Computed values

Nb3O7F (#65)
functional: DFT-LDA
V/N: 11.8 Å³ per atom

Sn4S5Se3 (#8), Bi atom occupying a Sn lattice site (next to 4 S and 2 Se), Bi doping level: 25%
functional: GGA-PBE
calculated highest occupied to lowest unoccupied eigenvalue gap: 0.000 eV

NbMoSe4 (#187)
functional: GFN1-xTB (tight binding)
remark: doubtful: it relaxed to a cell whose proportions differ from the given one's by over 8%
density of electronic states g(E) within roughly 0.4 eV on either side of the Fermi level: 0.553 states/eV per atom

Ni2GeSi (#26)
functional: revPBE
density of electronic states g(E) within roughly 0.2 eV on either side of the Fermi level: 0.304 states/eV per atom

PtNiZn2 (#47), (1 1 0) surface plane, 10.7 Å slab
functional: GGA-PBEsol
density of electronic states g(E) within roughly 0.2 eV on either side of the Fermi level: 0.386 states/eV per atom

GeSiO4 (#20), neutral Ge on the Si site, 24-atom cell, chemical potentials of the pure elements
functional: GGA-PBE
E_form: 3.53 eV

B2NP (#156), (11-20) surface plane, 4.3 Å slab
functional: HSE06@PBE
calculated smallest direct gap: 1.629 eV

indium nitride (InN), (10-10) surface plane, 12.4 Å slab
functional: PET-OMat-S+D3(BJ) (machine-learned potential)
surface energy γ: 1.50 J/m²